Simulation summary

| crystal | symmetry | case | observed | method | remark | calculated band gap Eg [eV] |
|---|---|---|---|---|---|---|
| HfSnO4 | P4/mmm, no. 123 | - | - | r²SCAN | - | 1.5 |
| Bi3SbTe6 | R3m | -2% biaxial strain in the (0001) plane | - | PBE+D3(BJ) | - | 0.3 |
| willemite-II Si3N4 | I-43d | +1.5% uniaxial strain along [111], other dimensions held | unstrained Si3N4 (amorphous): band gap = 5.0 eV (298 K) | HSE06@PBE | - | 5.5 |
| Ir2AgCuAl12 | P3m1, no. 156 | - | - | r²SCAN | - | 0.0 |
| Ag2CuSn | C2/m, no. 12 | at 0.5 GPa | - | GGA-PBE | - | 0.0 |
| cubic cesium lead trichloride | - | - | - | LDA (VWN) | - | 1.8 |
| zinc(II) oxide | F-43m, no. 216 | - | band gap = 3.27 eV (zinc blende) | GGA-PBEsol | - | 0.6 |
| Ga3AlB2N6 | P3m1 | - | - | vdW-DF-C09 | - | 0.0 |
| Ga3AlN2P2 | Cmm2 | - | - | HSE06+D3(BJ) | doubtful: the step to a band edge, which was taken from another method's bands, may not hold here | 0.4 |
| Zn2HfSnN4 | Pc | +1.5% uniaxial strain along [010] | - | HSEsol | - | 2.3 |
| ordered Al0.25In0.75N | Pm-3m, no. 221 | fixed ScIn3N4 cell | - | r²SCAN | - | 0.6 |
| ZrTa4C5 | R-3m | at 15 GPa | - | rSCAN | - | 0.0 |